| Compound | Symmetry | Case | Theory | Remark | Result |
|---|---|---|---|---|---|
| bare RuAl(110) surface | - | surface Al atom (bonded to 6 Ru and 3 Al, and to In of the adsorbate; 0.2 Å below the adsorbate-free surface's top heavy atom) beside intact adsorbed InMe3, adsorbed at a surface density of 1.00 × 10¹⁴ per cm² | PBEsol ΔSCF on r2SCAN+rVV10 geometries | its lab check passed, but had no case like this; its calibration, in a metal, may not carry over; at best metastable, as a reacted form is lower | core-level Al 2p3/2 binding energy (from the Fermi level, calibrated to one measured line) 71.65 eV |
| CH3CHCH2 adsorbed on Ru/Si-terminated CsCl-type RuSi(110) | - | - | optB88-vdW//rev-vdW-DF2 | the same calculation in rev-vdW-DF2 missed its lab check on binding energies | harmonic free energy of adsorption at 10 Pa (200 °C) 0.42 eV; harmonic free energy of adsorption at 10 Pa (300 °C) 0.68 eV; harmonic free energy of adsorption at 10 Pa (400 °C) 0.94 eV |
| Si3Ge (P-4m2) with Al on 1.04% of the Si sites (3.8×10²⁰ cm⁻³) | - | ordered alloy, periodic array of neutral dopants, site beside 2 Si and 2 Ge, at the undoped r2SCAN lattice, site symmetry mm2 | r²SCAN | not checked against measurements; another form is close in energy, and other methods may prefer it | mean nearest-neighbor distance of Al 2.425 Å; shortest nearest-neighbor distance of Al 2.417 Å; longest nearest-neighbor distance of Al 2.433 Å; displacement of Al from the lattice site 0.01 Å; mean nearest-neighbor distance of the replaced atom in the undoped host 2.379 Å; mean linear lattice strain if the cell were freed 0.063 % |
| B2Ir3Y | P6/mmm, no. 191 | r2SCAN-optimized geometry | HSE06 | - | ballistic conductance per area (across the (0001) plane) 0.511 ×10¹⁵ S/m²; ballistic conductance per area (across the (10-10) plane) 0.320 ×10¹⁵ S/m²; ballistic conductance per area (across the (11-20) plane) 0.320 ×10¹⁵ S/m²; ballistic conductance per area (across the (10-11) plane) 0.473 ×10¹⁵ S/m² |
| the transition state of the gas-phase ligand exchange InF3 + Si2H6 → InHF2 + SiH3SiH2F | - | singlet path | ωB97X-D3(BJ) | - | magnitude of the imaginary frequency 181 cm-1; In-Si distance (additional bond between the two reactants) 2.95 Å; In-Si Mayer bond order (additional bond between the two reactants) 0.19; total Hirshfeld charge on the first reactant's atoms -0.08 e |
| gas-phase dissociative ionization e⁻ + Ta(OMe)2 → Ta(OMe)⁺ + OCH3 + 2 e⁻ | - | - | B2GP-PLYP-D3(BJ)//ωB97X-D3(BJ) | not checked against measurements; a ground state's spin is unsure | thermochemical threshold energy at 0 K 12.11 eV |
| V_O + 2 H near the a-Al2O3/a-InGaZn4O7 interface | - | a-InGaZn4O7 side of interface 1, d = 6.4 Å | r²SCAN | one site in one model; one charge is only metastable; the glass itself may hold the carrier; the passivant doesn't stay bonded at the defect; a nearby site is lower; a lower state of another sort isn't counted; includes a wider rearrangement of the stack; the same calculation in HSE06 missed its lab check | transition level above valence band of amorphous InGaZn4O7 (+2/0) 1.86 eV |
| Ge vacancy near the pseudomorphic Si0.75Ge0.25/Si(001) interface | - | Si0.75Ge0.25 side of interface 1, d = 7.6 Å, NN = 2 Ge + 2 Si | HSE06 | one site in one model; a nearby site is lower; a lower state of another sort isn't counted; this method missed its lab check | transition level above valence band of Si0.75Ge0.25 (-1/-2) 0.58 eV; transition level below conduction band of Si0.75Ge0.25 (-1/-2) 0.34 eV; transition level above valence band of Si (-1/-2) 0.84 eV; transition level below conduction band of Si (-1/-2) 0.29 eV |
| In-Ga-Zn oxide (amorphous, 2:1:1 metal atomic ratio) | - | O atom (bonded to 2 In and 1 Ga; 1.78 Å from the defect) at interstitial H (charge +1; as a hydroxyl; nearest metals In at 2.4 Å, In at 2.5 Å, Ga at 2.6 Å, In at 2.8 Å and In at 3.0 Å) | HSE06 on r2SCAN geometries | such values missed their lab check; a learned potential made the glass; the sign means little, as η is near 1 | quadrupole coupling C_Q of ¹⁷O 3.64 MHz |
| clean Mo(110) compared with amorphous SiO2 with an OH density of 4.1 nm⁻² | - | initial uptake of tricarbonyl(cycloheptatriene)molybdenum after the inhibitor ethanol (100 Pa; a layer with a one-molecule gap in each cell wherever it stays), precursor partial pressure 10 Pa | transition-state theory on r2SCAN+rVV10 (no better than guessing on published processes) | this method missed its lab check on sticking probabilities; first steps on ideal surfaces, not a film's selectivity; one patch of a glass that a learned potential made; the limits are for a further step that takes 1 s or no time; the slab has a lower form; this approach missed its lab check on selectivity; uptake on Mo(110) is rough; uptake on SiO2 may be too low | lower limit of log10 of the uptake rate on Mo(110) over that on SiO2 (250 °C) -6.8; lower limit of log10 of the uptake rate on Mo(110) over that on SiO2 (350 °C) -6.1; upper limit of log10 of the uptake rate on Mo(110) over that on SiO2 (250 °C) -4.1; upper limit of log10 of the uptake rate on Mo(110) over that on SiO2 (350 °C) -1.8 |
| the gas-phase reaction Al(CH3)BrCl → AlCl + CH3Br | - | - | transition-state theory on ωB97M-V//PBE0-D3(BJ) with Lindemann falloff | this method missed its lab check on main-group rates; the program warned about an electronic state | log10 of the rate constant in s⁻¹ (300 °C, in 100 Pa of N2) -25.0 |
| OSG (SiCOH) with two methyl groups per three Si atoms (modeled as Si27C18O45H54) | - | reaction Si-CH3 + H2O → Si-OH + CH4 of one molecule with one Si-CH3 bond, for one representative 1.84 Å Si–C bond, attacked Si coordinated by 3 O and 1 C, leaving C by 3 H and 1 Si, at 109°, 110° and 113° to the breaking bond | transition-state theory on r2SCAN+rVV10 | not checked against measurements; the glass is a bond-switching model; no tunnelling or back reaction | log10 of the prefactor in s⁻¹ (including the zero-point term, 25 °C) 13.3; log10 of the rate constant in s⁻¹ (once the molecule is beside the bond, 400 °C) -3.8; log10 of the rate per bond in s⁻¹ (in equilibrium with the gas at 1 bar, 400 °C) -7.9; log10 of the prefactor in s⁻¹ (including the zero-point term, 400 °C) 12.1; log10 of the rate constant in s⁻¹ (once the molecule is beside the bond, 900 °C) 2.6; log10 of the rate per bond in s⁻¹ (in equilibrium with the gas at 1 bar, 900 °C) -2.4 |
| wurtzite GaN | P63mc, no. 186 | vacancy-Sn pair (V_Ga–Sn_Ga), charge -2, atom: N with 2 Ga at 1.87 Å and 1 Sn at 1.96 Å, 2.0 Å from the defect | PBEsol ΔSCF on r2SCAN geometries | such values missed their lab check | core-level N 1s binding-energy shift (relative to the perfect crystal) -1.59 eV |
| bare Mo(110) | - | MoOCl4 adsorbed on a full inhibitor layer of ethanol (bound by EtOH → C2H5O* + ½ H2; 5.9 per nm²), 1.54 nm² cell | rev-vdW-DF2//r2SCAN+rVV10 | not checked against measurements; the adsorbed precursor is ionized, so this holds only at about one per cell | molecular adsorption energy (negative if bound) -2.41 eV |
| an isolated pair of neutral Kr and Xe atoms | - | lowest electronic state found, classical scattering by the repulsive part of the potential, by centre-of-mass energy | scalar-relativistic CCSD(T) | the same calculation in r2SCAN missed its lab check on noble gases' repulsion below 80 eV | momentum-transfer cross section (at 100 eV) 6.05 Å²; momentum-transfer cross section (at 300 eV) 3.54 Å² |
| reaction Ru(C2H5)Cp(CO)2* → Ru(C2H4)Cp(CO)2* + H* on Ru(0001) precovered with 3.1 C2H5 per nm² | - | cell cross-section 1.59 nm^2 | harmonic transition-state theory on RPBE//rev-vdW-DF2 | the barrier may be too high, as the path starts above the reactants' lowest state; may be too fast, as any rise to the separated fragments isn't counted; the reactant is unbound in this method, so this means little | log10 of the forward rate constant in s⁻¹ (200 °C) -0.1; log10 of the forward rate constant in s⁻¹ (300 °C) 2.2; log10 of the forward rate constant in s⁻¹ (400 °C) 3.9 |
| RhSi | Pnma, no. 62 | 0.2 at.% Rh-rich | PBEsol + transition-state theory with r2SCAN vibrations | the same calculation in r2SCAN missed its lab check on diffusion in compounds; a lower path may exist | Arrhenius activation energy at 300 °C of the net-transport (not tracer) diffusivity of whole formula units (along c) 2.46 eV; log10 of the net-transport (not tracer) diffusivity of whole formula units in cm²/s at 100 °C (along c) -36.6; log10 of the net-transport (not tracer) diffusivity of whole formula units in cm²/s at 300 °C (along c) -25.0; log10 of the net-transport (not tracer) diffusivity of whole formula units in cm²/s at 400 °C (along c) -21.8 |
| wurtzite AlN with Be on 12.5% of the cation sites and Si on 12.5% of the cation sites | - | stress-free, one quasi-random Al36Be6Si6N48 cell, single domain | LDA | not checked against measurements | piezoelectric constant e33 1.49 C/m²; piezoelectric constant e31 -0.59 C/m²; piezoelectric constant e15 -0.32 C/m²; piezoelectric constant e31,f of a clamped film -1.04 C/m² |
| gas-phase reaction AlMe2(Me-amd) → AlMe2 + Me-amd | - | Me-amd: N,N'-dimethylacetamidinato | a collision-limit estimate on CCSD(T)//PBE0-D3(BJ) | not checked against measurements; the program warned about an electronic state | log10 of an upper bound on the high-pressure rate constant in s⁻¹ (200 °C) -37.6; log10 of an upper bound on the high-pressure rate constant in s⁻¹ (300 °C) -27.6; log10 of an upper bound on the high-pressure rate constant in s⁻¹ (400 °C) -20.5 |
| the reaction CO* → C* + O* on Si-terminated Mo5Si3(110) | - | - | harmonic transition-state theory on RPBE//rev-vdW-DF2 | the surface itself rearranges; a much lower path may exist | log10 of the forward rate constant in s⁻¹ (200 °C) -14.7; log10 of the forward rate constant in s⁻¹ (300 °C) -10.1; log10 of the forward rate constant in s⁻¹ (400 °C) -6.8; log10 of the backward rate constant in s⁻¹ (300 °C, per site at unit coverages) -7.2; log10 of the reaction probability per collision from the gas (300 °C) -15.6 |
| α-As2Te3 | - | W on the As site (W_As), at the 4i position with 6 Te nearest neighbours, average bond length 2.87 Å, with elemental reservoirs | rev-vdW-DF2 with HSE06 band edges | not checked against measurements | formation energy with Fermi level in mid gap 1.19 eV; most stable charge with Fermi level in mid gap 1 e |
| free-standing (-101) slab of monoclinic (P21/c) Hf0.5Zr0.5O2 with 8 cation layers | - | Hf and Zr on alternating planes, each surface covered with 3 HF per 35 Å² cell | r2SCAN+rVV10 | not checked against measurements | surface energy (mean of both faces, relative to the crystal and free HF at 0 K) -0.9 J/m²; energy relative to the bulk monoclinic (P21/c) phase and free HF at 0 K -257.4 meV per cation; energy change from the bare film (per HF taken up, negative if favorable) -1.945 eV |
| amorphous In-Ga-Zn oxide (In:Ga:Zn = 5:1:6) | - | O atom (bonded to 3 In; 3.79 Å from the defect) at an O vacancy (charge +2; the missing O was bonded to 4 In; nearest metals In at 1.8 Å, In at 2.2 Å, In at 2.2 Å, In at 2.8 Å and In at 3.6 Å) | LAK on r2SCAN geometries | such values missed their lab check; a learned potential made the glass; includes a lasting rearrangement of the glass | quadrupole coupling C_Q of ¹⁷O 3.78 MHz |
| silicon (100)-(2×1) surface with one OH group and one hydrogen atom per dimer and the groups lined up on one side of the row | - | band of the rock of CH3 bonded to N (mixed with the rock of CH3 bonded to C; the lower in wavenumber of 2 such; 4 modes per cell) at the reacting site after the step O-H* + Hf(NEtMe)4 → O-Hf(NEtMe)3* + HNEtMe, supercell cross-section 1.2 nm² | rev-vdW-DF2 | not checked against measurements; the product may have lower forms | infrared intensity (per cell, field normal to the surface) 1.2 km/mol |
| bare Ru(0001) versus AlN(0001), with NH2 on three in four of the top Al atoms and NH3 on the rest | - | initial uptake of tricarbonyl(1,3-cyclohexadiene)ruthenium with no inhibitor, precursor at 10 Pa | transition-state theory on optB88-vdW//r2SCAN+rVV10 (no better than guessing on published processes) | r2SCAN+rVV10 missed its lab check on sticking probabilities; first steps on ideal surfaces, not a film's selectivity; this approach missed its lab check on selectivity; uptake on Ru(0001) may be too high | log10 of the uptake rate on Ru(0001) over that on AlN (150 °C) 20.4; log10 of the uptake rate on Ru(0001) over that on AlN (250 °C) 17.3; log10 of the uptake rate on Ru(0001) over that on AlN (350 °C) 15.1 |
| ScI* + H* → Sc* + HI* on Al3Sc(111) (mixed Al/Sc termination) | - | - | RPBE//rev-vdW-DF2 | no saddle, and the path may rise further; the top lies below the separated reactants or products | energy of the proposed path's top above the separately adsorbed reactants 2.48 eV |
| rupture of the silicon–oxygen bond of the low-k organosilicate model compound Si(OSiH3)2(CH3)-OSiH3 by H3PO4 in an aqueous medium | - | 3 additional explicit water molecules, 1 M etchant, associative mechanism | LC-ωPBE-D3(BJ)/SMD//B3LYP-D4 | this method missed its lab check | Gibbs energy of the reactant complex relative to the separated reactants (25 °C) 26.6 kJ/mol; Gibbs energy of the intermediate relative to the separated reactants (adduct, 25 °C) 86.3 kJ/mol; Gibbs energy of the second transition state relative to the separated reactants (Si-O breaks and H transfer, 25 °C) 83.6 kJ/mol; Gibbs energy of the product complex relative to the separated reactants (25 °C) 19.8 kJ/mol |
| OH- and NH-terminated β-Si3N4(0001) (6.0 OH/nm², 6.0 NH/nm²) | - | reaction O-[C3H9Si]* + MoCl5 → O-MoCl4* + [C3H9Si]Cl at a full inhibitor layer of (dimethylamino)trimethylsilane (bound by SiMe3(NMe2) + H* → SiC3H9* + C2H7N; 2.0 per nm²), 10 Pa gas pressure, 1.50 nm² cell | transition-state theory on optB88-vdW//r2SCAN+rVV10 | not checked against measurements; from a constrained structure, not a true saddle; the slab has a lower form; with estimated vibrations | log10 of the rate constant of the reaction from the adsorbed state in s⁻¹ (400 °C) -3.0 |
| a-InGaZnO4 obtained at a quenching rate of 3 K ps⁻¹ | - | In atom (bonded to 6 O; 2.78 Å from the defect) at interstitial H (charge +1; as a hydroxyl; nearest metals Zn at 2.3 Å, Ga at 2.4 Å, In at 2.5 Å, In at 2.8 Å and Zn at 3.0 Å) | LAK on r2SCAN geometries | such values missed their lab check, which had only other elements; a learned potential made the glass; includes a lasting rearrangement of the glass | quadrupole coupling C_Q of ¹¹⁵In 162 MHz |
| hydrogenated amorphous silicon nitride (a-SiN:H, 20 at.% H, Si44N62H26 supercell) | - | reaction Si-H + CH3OH → Si-OCH3 + H2 of one molecule with one Si-H bond, one representative bond, length 1.48 Å, reacting Si center with 1 H and 3 N neighbors, departing H with 1 Si | PBE0-D3(BJ) on r2SCAN+rVV10 geometries | the glass is a bond-switching model | computed gap of the cell at Γ (before the molecule comes) 6.19 eV; computed gap of the cell at Γ (with the molecule beside it, before it reacts) 6.17 eV; computed gap of the cell at Γ (at the transition state) 6.00 eV; computed gap of the cell at Γ (in the product) 6.21 eV |
| [Ti(C6H4O2)(OH)2(H2O)2] dissolved in water | - | octahedral, singlet, ligand bound by 2 phenolic O; ligand, in any protonation state: catecholate | ωB97M-V/SMD//B3LYP-D4 with 12 explicit outer waters | - | total intrinsic atomic orbital charge on the outer waters 0.12 e |
| amorphous SiO2 | - | one N2 molecule, at one cell's bottleneck, in a ring of 8 Si and 8 O atoms, centred 2.04 Å from the nearest atom of the undisturbed glass, closest contact N to O 2.59 Å | rev-vdW-DF2 on r2SCAN+rVV10 geometries | not checked against measurements; a learned potential made the glass | barrier to permeation (highest point of the easiest path through the glass, relative to the free gas) 1.08 eV; barrier to diffusion (highest point of the easiest path through the glass, relative to the lowest site) 1.36 eV |